We ran r2SCAN+rVV10 on Ge2SbS3 (P21/m) and found that its elastic tensor component C11 is 31.5 GPa, its elastic tensor component C12 is 19.6 GPa, its elastic tensor component C13 is 14.0 GPa, its elastic tensor component C22 is 111 GPa, its elastic tensor component C23 is 17.6 GPa and its elastic tensor component C33 is 32.4 GPa.